Formula; Symmetry; Method; Remark; Result
YScMgGa; F-43m, cubic; DFT-r2SCAN; -; "mean Bader charge (Y) 1.20 e; mean Bader charge (Sc) 1.20 e; mean Bader charge (Mg) 0.24 e; mean Bader charge (Ga) -2.65 e"
ZrTi4In; Cmmm; DFT-r2SCAN; -; "reflectance (450 nm) 57 %; reflectance (550 nm) 57 %; reflectance (633 nm) 59 %; reflectance (650 nm) 59 %"
Ta2MoCo; Fm-3m, cubic; DFT-r2SCAN; -; "magnetisation 0.19 T; spin polarisation at Fermi level 57 %"
C5H5N9; P-1, triclinic; r2SCAN+rVV10; -; "mean Bader charge (C) 0.53 e; mean Bader charge (H) 0.23 e; mean Bader charge (N) -0.43 e"
Ba2BeN2; I4/mmm, tetragonal; DFT-r2SCAN; -; "mean Bader basin volume (Ba) 26.2 Å³; mean Bader basin volume (Be) 2.8 Å³; mean Bader basin volume (N) 23.5 Å³"
Rb3CeNd2Se6; C2/m, monoclinic; r2SCAN+rVV10; -; "electrons per atom (filled shells, Se 4p) 4.9; band centre from the valence band top (filled shells, Se 4p) -2.65 eV"
Cs2NaUBr6; Fm-3m, cubic; r2SCAN+U; -; energy of formation -1.94 eV/atom
Cs8Ga5H15; Fd-3, cubic; DFT-HSE06; -; "computed least direct gap 3.44 eV; computed band gap with spin-orbit coupling 3.41 eV"
Cs3PmNb2O8; P-3m1, trigonal; DFT-r2SCAN; 4f levels left out; computed band gap 4.84 eV
Ca2OTe; P4/nmm, tetragonal; DFT-r2SCAN; -; "gap slope with pressure -44.7 meV/GPa; computed gap slope with log volume 2.50 eV; computed least direct gap slope with log volume 2.55 eV; hydrostatic bulk modulus 55.8 GPa"
AcRuSiH; P4/nmm, tetragonal; DFT-r2SCAN; -; "field gradient Vzz (Ac) -12.9 ×10²¹ V/m²; field gradient's asymmetry (Ac) 0.00; field gradient Vzz (Ru) 8.58 ×10²¹ V/m²; field gradient's asymmetry (Ru) 0.00; quadrupole coupling size (Ru) 95.4 MHz; highest NQR line (Ru) 28.6 MHz"
ScAsSe; Pnma, orthorhombic; DFT-r2SCAN; -; "mean Bader basin volume (Sc) 10.9 Å³; mean Bader basin volume (As) 21.7 Å³; mean Bader basin volume (Se) 26.8 Å³"
Y5Ag4Ga; P4/mmm, tetragonal; DFT-r2SCAN; -; "absorption of a small sphere in water (400 to 700 nm) 26 μm²/μm³; absorption of a small sphere in water (700 to 1350 nm) 7.6 μm²/μm³"
Rb3LaSb2O8; P-3m1, trigonal; DFT-r2SCAN; -; "electrons per atom (filled shells, Sb 5s) 0.7; band centre from the valence band top (filled shells, Sb 5s) -6.44 eV; electrons per atom (filled shells, Sb 5p) 1.2; band centre from the valence band top (filled shells, Sb 5p) -3.09 eV; electrons per atom (filled shells, O 2p) 5.0; band centre from the valence band top (filled shells, O 2p) -1.37 eV"
triclinic SmBO3; -; DFT-r2SCAN; -; "nearest neighbours (B–O) 1.35 Å; nearest neighbours (Sm–O) 2.29 Å"
BaAu2As4; Fddd; r2SCAN+rVV10; -; energy of formation -0.50 eV/atom
Ta5Ru6Ge; Immm; DFT-r2SCAN; -; states at the Fermi level 0.78 per eV per atom
Y2PtSi3; Imm2, orthorhombic; DFT-r2SCAN; -; "permittivity at 633 nm (ε1) 2.2; permittivity at 633 nm (ε2) 13"
Y2ScHfAs4; P2/m, monoclinic; DFT-r2SCAN; -; "electrons per atom (filled shells, Y 4d) 2.1; electrons per atom (filled shells, Sc 3d) 1.8; band centre from the Fermi level (filled shells, Sc 3d) -2.95 eV; electrons per atom (filled shells, Hf 5d) 2.8; electrons per atom (filled shells, As 4s) 1.5; band centre from the Fermi level (filled shells, As 4s) -11.35 eV"
Ba4PtZn3; Pmm2, orthorhombic; DFT-r2SCAN; -; bulk modulus 22 GPa
Sc5Sn2As; I4/mcm, tetragonal; DFT-r2SCAN; -; volume 22.4 Å³/atom
Cs2KThAt6; P4/mmm, tetragonal; r2SCAN+rVV10; -; "sizes of spin moments (with spin-orbit coupling, Th) 0.37 μB; net spin moment (with spin-orbit coupling) 0.95 μB per formula unit"
Zr5Ru6Ga; Immm, orthorhombic; DFT-r2SCAN; -; "plasma frequency 3.64 eV; rms Fermi velocity 6.36 ×10⁵ m/s; resistivity times mean free path 24.7 ×10⁻¹⁶ Ω m²; lowest plasma frequency 3.39 eV; highest plasma frequency 3.90 eV; resistivity times mean free path along best axis 21.5 ×10⁻¹⁶ Ω m²"
Rb4P21I; Cmcm, orthorhombic; r2SCAN+SOC; -; "valence spin splitting 0.00 meV; valence spin splitting coefficient α 0.00 eV Å; conduction spin splitting 0.00 meV; conduction spin splitting coefficient α 0.00 eV Å"
Ti2Nb6Rh; C2/m, monoclinic; DFT-r2SCAN; -; "colour CIELAB (L*) 84; colour CIELAB (a*) -1; colour CIELAB (b*) 6; colour CIELAB (C*) 6"
Er5Pt2Bi; I4/mcm, tetragonal; DFT-r2SCAN; -; "nearest neighbours (Er–Pt) 2.90 Å; nearest neighbours (Er–Bi) 3.30 Å"
LaYC; Pmmn; r2SCAN+rVV10; -; "absorption of a small sphere in water (400 to 700 nm) 17 μm²/μm³; absorption of a small sphere in water (700 to 1350 nm) 7.8 μm²/μm³"
Ca3Sn2S7; P6_3, hexagonal; r2SCAN+rVV10; -; "shear modulus 20.5 GPa; Young's modulus 53.7 GPa; Poisson ratio 0.31; density 3.13 g/cm³; hydrostatic bulk modulus 45.4 GPa; universal anisotropy index 0.47"
SrY3S4; Cmmm, orthorhombic; DFT-r2SCAN; metallic, and in good metals electrons carry most of the heat; "bulk over shear modulus 1.64; longitudinal sound speed 5.90 km/s; transverse sound speed 3.42 km/s; mean sound speed 3.79 km/s; Debye temperature 401 K; minimum lattice thermal conductivity 0.89 W/(m K)"
Al2VO(BO3)2; R32; r2SCAN+U shifted to the HSE06 gap; -; "refractive index at long wavelengths 1.60; electronic permittivity 2.57; refractive index at 589 nm 1.62; birefringence at long wavelengths 0.065; birefringence at 589 nm 0.068; Abbe number 55"
CaCuP2O7; P-1; r2SCAN+U; -; "field gradient Vzz (Ca) 2.87 ×10²¹ V/m²; field gradient's asymmetry (Ca) 0.44; quadrupole coupling size (Ca) 2.83 MHz; highest NQR line (Ca) 0.594 MHz; field gradient Vzz (Cu) -21.3 ×10²¹ V/m²; field gradient's asymmetry (Cu) 0.23"
Y2MnSnO6; R3, rhombohedral; r2SCAN+U; -; "electrons per atom (filled shells, Y 4d) 1.2; band centre from the valence band top (filled shells, Y 4d) -3.77 eV; electrons per atom (filled shells, Mn 3d) 5.2; band centre from the valence band top (filled shells, Mn 3d) -2.31 eV; electrons per atom (filled shells, Sn 5s) 0.6; band centre from the valence band top (filled shells, Sn 5s) -7.36 eV"